First-principles data

| compound | symmetry | case | functional | result |
|---|---|---|---|---|
| Ga₂Ge₃InLa₃Y₃ | C2 | +3% (001) biaxial strain, out-of-plane dimension fixed | r2SCAN | DOS within ~0.4 eV of E_F 0.699 states/eV per atom; strain-induced change in total energy 22.32 meV/atom; average in-plane stress (σ_xx + σ_yy)/2 (tensile > 0) 4.182 GPa |
| CLaSi₂W₂ | P4/mmm | - | LDA | DOS within ~0.4 eV of E_F 0.437 states/eV per atom |
| tantalum niobium sulfide TaNbS₂ | P3̄1m | - | rSCAN | DOS within ~0.4 eV of E_F 0.587 states/eV per atom |
| MgRuAl | Pmmm | - | HSE06 | DOS within ~0.4 eV of E_F 0.252 states/eV per atom; spin polarization near the Fermi level 9.21 %; largest local spin magnetic moment μ_spin 0.432 μ_B |